Calculated properties

Compound, Symmetry, Case, experimental value, Theory, Remark, Result
gallium phosphide, -, +1% isotropic strain within the (001) plane, GaP (F-43m): band gap = 2.24 eV (p-type), GW (G0W0@PBEsol), -, calculated bandgap energy 1.87 eV
rutile GeO2, P42/mnm, "+1.5% biaxial strain in the (001) plane, other dimensions held", "unstrained GeO2 (rutile, P42/mnm): optical gap = 5.35 eV (direct-allowed transition)", revPBE, -, calculated bandgap energy 1.12 eV
tetragonal Ga3AlAs4, "P-4m2, #115", -, -, PET-OMAD-S (machine-learned potential), -, θD from the mean sound velocity 320.6 K
tetragonal Na2CuO2, "I4/mmm, #139", -, -, DFT-PBE, -, magnetic moment per atom 0.20 Bohr magnetons per atom
B2AsSb, P-4m2, +2.4% biaxial strain in the (001) plane, -, DFT-PBE, -, calculated bandgap energy 0.57 eV
VTaCO, P-6m2, on the lattice of VTaCN, -, DFT-PBEsol, -, calculated bandgap energy 0.00 eV
Heusler ZrNi2Ga, -, -, -, DFT-PBEsol, without LO-TO splitting, highest-frequency Γ mode without LO–TO splitting 225 cm⁻¹
tetragonal Zn2STe, "P-4m2, #115", -1.5% isotropic strain within the (001) plane, -, DFT-PBEsol, -, lattice strain perpendicular to the (001) planes 1.754 %
dolomite (CaMgC2O6), -, -2% isotropic strain within the (0001) plane, -, DFT-r2SCAN, -, calculated minimum direct band gap 6.084 eV
TiRhAl2, P4/mmm, -, -, DFT-PBE, -, density of states N(E) averaged over approximately EF ± 0.2 eV 0.721 states/eV per atom; ⟨vF⟩ 3.792 10⁵ m/s
HfTi2C3, I4/mmm, -, -, DFT-PBEsol, -, single-crystal elastic constant C33 551.0 GPa; single-crystal elastic constant C44 165.3 GPa; Poisson's ratio (Voigt–Reuss–Hill average) 0.210; vL (polycrystal) 7.932 km/s; polycrystalline shear wave velocity 4.804 km/s; θD from the mean sound velocity 715.9 K
delta-Al3Ni2, -, uniaxial strain ε = +3% along [0001], "unstrained Al3Ni2 (P-3m1): density = 4.9 g/cm³; unstrained Al3Ni2 (hexagonal, P-3m1): a = 4.028, c = 4.891 Å", DFT-PBEsol, -, a 3.981 Å; unit-cell edge length c 5.005 Å; mass per unit volume 4.793 g/cc; mean nearest-neighbour distance 2.443 Å; minimum first-shell coordination distance d_min of Ni 2.413 Å; distance from Ni to its farthest first-shell neighbor 2.726 Å
rutile SnO2, P42/mnm, +1.5% biaxial strain in the (001) plane, unstrained SnO2 (P42/mnm): electron mass = 0.3 m_e (density-of-states), revPBE+D3(BJ), doubtful: the gap is so narrow that the bands may be inverted, me* 0.13 m0
antiperovskite Ti3InC, -, -, -, DFT-r2SCAN, -, V/N 15.2 Å^3/atom
cubic HfRh3, "Pm-3m, #221", -, -, DFT-PBEsol, -, bulk modulus B0 249 GPa
trigonal NbTa2C3, "P-3m1, #164", cell parameters taken from HfTa2C3, -, DFT-PBEsol, -, mean nearest-neighbour distance 2.238 Å; average of the 6 shortest interatomic distances from the Nb site 2.257 Å